Calculated properties

## Bi2 Cd1 K2 Na2 Sb2 Zn3 [Cm]
DFT-r2SCAN results
ΔHf: -0.4 eV atom⁻¹

## LaBiO4 [C2/c]
MACE-MPA-0 (machine-learned potential) results
ΔHf: -2.2 eV atom⁻¹

## Al4 In1 P2 Sb3 [Imm2]
DFT-r2SCAN results
ΔHf: -0.4 eV atom⁻¹

## C2 Cu2 Lu1 Y1 [Fmmm]
DFT-PBEsol results
ΔHf: -0.2 eV atom⁻¹

## O1 S1 Si2 Sr6 [C2/m]
vdW-DF results
ΔHf: -1.4 eV atom⁻¹

## dititanium carbide (Ti₂C) [Pnma]
DFT (LDA) results
remark: doubtful: it includes the strain energy of another functional's geometry
ΔHf: -0.7 eV atom⁻¹

## Na2CdSTe [P3m1]
DFT-HSE06 results
ΔHf: -1.0 eV atom⁻¹

## Ta3In [Pm-3n]
DFT-HSE06 results
remark: doubtful: it includes the strain energy of another functional's geometry
ΔHf: 0.1 eV atom⁻¹

## Mg4La2NdAg4 [Immm]
PET-OMat-S (machine-learned potential) results
ΔHf: -0.2 eV atom⁻¹

## Ti4SnPN2 [P-6m2]
PET-OMat-S (machine-learned potential) results
ΔHf: -1.3 eV atom⁻¹

## Pt1 S6 Ta2 [C2/m], atomically thin sheet, 1 ML
rVV10 results
ΔHf: -0.9 eV atom⁻¹

## As1 Bi1 P1 Sb1 [P1]
DFT-PBEsol results
ΔHf: 0.0 eV atom⁻¹